DFT results

Al8Cr4Lu in I4/mmm, no. 139 by r2SCAN with spin–orbit coupling => orbital moments (spins along c, Cr) -0.002 μB, orbital moments (spins along a, Cr) -0.009 μB
LaNi4Cu in Cmmm by r2SCAN with spin–orbit coupling => orbital moments (spins along a, La) -0.003 μB, orbital moments (spins along b, La) -0.002 μB